DFT results

At the BEEF-vdW on rev-vdW-DF2 geometries level, an ordered monolayer of the alcohol C12H26O (R-OH → RO* + H*, R = dodecyl, H* on a surface anion) on Al2O3(0001) (α phase, clean surface) (packing density 3.41 molecules/nm², 2 per supercell) (remark: this kind of calculation missed its lab check; such changes were mostly too negative) shows a change in work function after coating, taken as the vacuum-level step with band bending neglected of 1.11 eV.

According to r²SCAN, 4H-SiC (P63mc) with B on 2.78% of the Si sites (1.3×10²¹ cm⁻³) (periodic array of neutral dopants, site beside 4 C (hexagonal), at the undoped r2SCAN lattice, site symmetry 3m, no spin-orbit coupling) (remark: the same calculation in HSE06 missed its lab check; another form is close in energy, and other methods may prefer it) has a theoretical bandgap shift upon doping, measured between the host-like band edges of -0.047 eV.

According to PBEsol, wurtzite GaN with Mg on 8.33% of the cation sites and Zr on 8.33% of the cation sites ((0001) film at +2% biaxial strain, one quasi-random Ga40Mg4Zr4N48 cell) (remark: not checked against measurements) has a piezoelectric coupling coefficient kt^2 of 7.0 %.

According to r2SCAN on r2SCAN+rVV10 geometries, the reaction Si-H + HF → Si-F + H2 of one molecule with one Si-H bond in amorphous SiCN:H dielectric whose H atomic fraction is 39% (represented by Si36N22C28H54) (attack at Si bearing 1 H and 3 N, leaving H attached to 1 Si, one 1.47 Å bond chosen as representative) (remark: barely checked against measurements; the glass is a bond-switching model; probably about 0.2 eV too low, to judge by coupled cluster on molecules) has an energy of the activated complex relative to the free gas and the bare glass of 1.25 eV and an E_act with respect to the molecule's most favorable state next to the bond of 1.60 eV.

According to LAK on r2SCAN geometries, an O atom (bonded to 2 In and 1 Ga; 1.49 Å from the defect) at interstitial H (charge -1; as a hydroxyl; nearest metals In at 2.5 Å, In at 2.7 Å, Ga at 2.8 Å, In at 2.8 Å and In at 2.9 Å) in amorphous oxide with a metal composition of In:Ga:Zn = 2:2:1 (remark: such values missed their lab check; a learned potential made the glass; metals trap two of the electrons, and in HSE06 such forms are almost never as stable as charge +1) has a C_Q(¹⁷O) of 3.13 MHz.

At the DD-r2SCAN level, substitutional Zn in Si (net magnetization 1 μB (q = -1), 0 μB (q = -2)) (remark: this level is far from its measurements; such values missed their lab check) shows an Eem^vert (e⁻ capture, initial q = -1) of 0.37 eV, a vertical optical ionization energy, electron to the conduction band, initial charge state -2 of 0.62 eV, a vertical emission energy for radiative hole capture at charge state -2 of 0.53 eV and a vertical optical ionization energy, hole to the valence band, initial charge state -1 of 0.78 eV.

At the r²SCAN level, molybdenum incorporated on the nickel sublattice at the Σ5 (310) symmetric tilt grain boundary about [001] in CsCl-type NiAl (solute coverage 1.29 atoms/nm²) (remark: not checked against measurements) shows an E_seg at the most stable site vs. the same site type in bulk NiAl (negative if bound) of -1.26 eV.

At the r²SCAN level, I migration by the interstitial mechanism in TiN (Fm-3m) (at rest I takes a site of N and pushes that atom out, at the highest saddle for diffusion in three dimensions, I next to 3 N and 3 Ti, host N/Ti displaced off the lattice sites) shows a vibrational quantum of I for the lower of two modes orthogonal to the reaction coordinate (rigid host) of 25 meV and a higher I vibrational frequency ħω normal to the jump path in a rigid host lattice of 32 meV.

According to r²SCAN, W diffusion via vacancies in Ru (No. 194) (occupying the Ru lattice site, associated with a missing Ru atom) (remark: this method missed its lab check on differences between solutes) has an intrinsic diffusion activation energy (equilibrium vacancies) of 5.15 eV and an activation energy of diffusion at a fixed vacancy concentration of 2.33 eV.

At the r2SCAN+rVV10 level, Sn-doped polar orthorhombic (Pca2_1) Hf0.5Zr0.5O2 with Sn on 6.25% of the cation sites and uncompensated vacancies on 1.56% of the O sites (zero pressure, one Hf15Zr15Sn2O63 SQS) shows a mean qB(Sn) of 2.03 e, a mean qB(Hf) of 2.73 e, a mean qB(Zr) of 2.69 e and a mean qB(O) of -1.35 e.

According to rev-vdW-DF2, CH3CH2CH2CH2* on Ir(211) has a smallest bond length between C of the adsorbate and Ir of the surface of 2.10 angstrom, a smallest bond length between H of the adsorbate and Ir of the surface of 1.84 angstrom, a C-H bond length of the adsorbed species of 1.21 angstrom and an intramolecular C–C bond length of the adsorbed species of 1.53 angstrom.

At the r2SCAN+rVV10 level, a top Ti atom (originally bonded to 5 O) carrying 3 hfac (the surface has 3 H on its O atoms) on bare r-TiO2(110) (r = rutile) (cell area 1.15 nm²) (remark: a state may be metastable; crowded by its periodic images; sensitive to the slab's thickness) shows a net Bader charge on the Ti atom of 2.37 e, a total Bader charge on the ligands of -2.08 e, an outward displacement Δz of the titanium atom of 1.86 angstrom, a minimum bond length of the Ti atom to the surface of 1.89 angstrom and a number of remaining Ti–surface bonds of 3.